| formula | space group | case | functional | remark | result |
|---|---|---|---|---|---|
| Nb-Ni-Pt compound NbNiPt | C2/c | +1.5% biaxial strain in the (001) plane | AM05 | - | near-Fermi-level density of states (DOS, window half-width ≈ 0.2 eV) 0.719 states/eV per atom |
| Zr3S3Se2Te | Cm | -1.5% biaxial strain in the (001) plane | OFR2 | - | near-Fermi-level density of states (DOS, window half-width ≈ 0.2 eV) 0.112 states/eV per atom |
| Ti2InN (titanium indium nitride) | P6_3/mmc | - | MS2 | - | near-Fermi-level density of states (DOS, window half-width ≈ 0.2 eV) 0.528 states/eV per atom |
| Pd5In2Cu | I4/mmm | - | r2SCAN+SOC | doubtful | near-Fermi-level density of states (DOS, window half-width ≈ 0.2 eV) 0.363 states/eV per atom |
| Au-Al compound Au2Al | I4/mcm | - | HSE | doubtful | near-Fermi-level density of states (DOS, window half-width ≈ 0.2 eV) 0.175 states/eV per atom |
| Au-Cd compound AuCd5 | P-62m | - | LDA | - | near-Fermi-level density of states (DOS, window half-width ≈ 0.2 eV) 0.192 states/eV per atom |
| RbLiZnF6 (rubidium lithium zinc fluoride) | P312 | +1.5% uniaxial strain along [0001], other dimensions held | LAK | doubtful: the average over energy may be far from the value at the Fermi level itself, and can even change the other way | near-Fermi-level density of states (DOS, window half-width ≈ 0.2 eV) 1.135 states/eV per atom |
| Hf-Ga-Bi compound Hf2GaBi3 | P-4m2 | at 3 GPa | HSE | - | near-Fermi-level density of states (DOS, window half-width ≈ 0.2 eV) 0.310 states/eV per atom |
| InGa | P21/m | - | BEEF-vdW | - | near-Fermi-level density of states (DOS, window half-width ≈ 0.2 eV) 0.467 states/eV per atom; mean Fermi speed 10.34 10⁵ m/s |
| HfSn2 | Cmcm | -0.75% biaxial strain in the (001) plane | HSE | - | near-Fermi-level density of states (DOS, window half-width ≈ 0.2 eV) 0.283 states/eV per atom; E_strained − E_unstrained 1.087 meV per atom; direction-averaged in-plane stress σip (positive for tension) -1.071 GPa |
| L12 Ni3Ge | Pm-3m | -4.5% biaxial strain in the (111) plane, other dimensions held | rSCAN | doubtful: the average over energy may be far from the value at the Fermi level itself, and can even change the other way | near-Fermi-level density of states (DOS, window half-width ≈ 0.2 eV) 0.505 states/eV per atom |
| RuPtO4 (ruthenium platinum oxide) | Cmmm | -2.4% biaxial strain in the (001) plane | MS1 | - | near-Fermi-level density of states (DOS, window half-width ≈ 0.2 eV) 0.574 states/eV per atom; E_strained − E_unstrained 18.43 meV per atom; direction-averaged in-plane stress σip (positive for tension) -11.14 GPa |
| La-Ag-Au compound LaAgAu2 | I4/mmm | on the lattice of LaRhAu2 | WC+SOC | - | near-Fermi-level density of states (DOS, window half-width ≈ 0.2 eV) 0.641 states/eV per atom; mean Fermi speed 4.508 10⁵ m/s |
| AgSnSb2 (silver tin antimonide) | Cmmm | - | LDA | doubtful | near-Fermi-level density of states (DOS, window half-width ≈ 0.2 eV) 0.486 states/eV per atom |
| Mn-Os-Al compound MnOsAl | P4/nmm | -1% uniaxial strain along [100] | GGA-PBEsol | - | near-Fermi-level density of states (DOS, window half-width ≈ 0.2 eV) 0.873 states/eV per atom; E_strained − E_unstrained 1.056 meV per atom; axial stress under uniaxial loading (tensile positive) -2.778 GPa |
| Sc3Si5 (scandium silicide) | P-62m | - | GGA-PBEsol | - | near-Fermi-level density of states (DOS, window half-width ≈ 0.2 eV) 0.386 states/eV per atom; shear modulus (VRH average) 81.12 GPa; E_VRH 194.5 GPa; elastic stiffness constant C11 216.1 GPa; elastic stiffness constant C12 59.63 GPa; elastic stiffness constant C13 59.70 GPa |